DFT results

The band of the antisymmetric N-C stretch of CH bonded to two C and N (mixed with the rock of CH3 bonded to C; C-C stretch of CH3 bonded to C; one mode per cell) at the reacting site after the step SiH3(NiPr2) → SiH3* + NiPr2* on bare Mo(110) (1.1 nm² cell) was studied in r2SCAN+rVV10 (remark: the product may have lower forms), where its mean length of the stretching bonds equals 1.492 Å, its Cartesian force constant between the bond's two atoms (along the bond) equals 13.0 eV/Å² and its share of the named motion in the band equals 41 %.